First-principles data

Crystal; Symmetry; System; Method; Remark; Isotropic ⁹¹Zr HFCC [MHz]
baddeleyite (zirconium oxide); -; defect pair of a Ta-on-Zr substitution and a N-on-O substitution, charge -1, spin 1/2, on the O site with 4 Zr at a mean 2.21 Å, about C1 symmetry, nucleus: Zr with 6 O at 2.08 to 2.29 Å and 1 N at 2.12 Å, 3.93 Å from the atom with the most spin; HSE06; "hardly checked against measurements for such a metal; the isotropic part is numerically unsure by about 3 MHz; the isotropic part lacks core polarization"; -3.31
ordered Hf0.5Zr0.5O2; Pc; W-on-Hf substitution, polar orthorhombic phase, Hf and Zr in alternate (001) planes, charge +1, spin 1/2, about C1 symmetry, nucleus: Zr with 7 O at 2.02 to 2.27 Å, 3.42 Å from the atom with the most spin; r2SCAN on HSE06 geometries; "hardly checked against measurements for such a metal; the isotropic part is numerically unsure by about 3 MHz; the isotropic part lacks core polarization; in a test radical the isotropic part was over 25% off the all-electron value"; -5.55
o-hafnium dioxide; Pca2_1; defect pair of a Zr-on-Hf substitution and a Ti-on-Hf substitution, charge +1, spin 1/2, about C1 symmetry, nucleus: Zr with 7 O at 2.01 to 2.51 Å, part of the defect, 4.68 Å from the atom with the most spin; DD-PBE0 on HSE06 geometries; "hardly checked against measurements for such a metal; a lower, rearranged state exists; the isotropic part is numerically unsure by about 3 MHz; the electron may be partly the host's own; the isotropic part lacks core polarization"; -0.06
wurtzite AlN; P63mc; S on N's site next to Zr on Al's site, charge +1, spin 1/2, about Cs symmetry, nucleus: Zr with 4 N at 2.04 to 2.42 Å and 1 S at 2.44 Å, part of the defect and with the most spin; r2SCAN on HSE06 geometries; "hardly checked against measurements for such a metal; much of the isotropic part may be the PAW potential's error; the isotropic part is numerically unsure by about 3 MHz; the orbital term is left out, and may be large; the isotropic part lacks core polarization; in a test radical the isotropic part was over 25% off the all-electron value"; 67.5
zircon (ZrSiO4); -; defect pair of a Si vacancy defect and an O vacancy defect, charge -1, spin 1/2, about C1 symmetry, nucleus: Zr with 8 O at 2.00 to 2.40 Å, 2.15 Å from the atom with the most spin; DD-PBE0 on HSE06 geometries; "this charge is never the stable one; the isotropic part is numerically unsure by about 3 MHz; the isotropic part lacks core polarization"; -3.56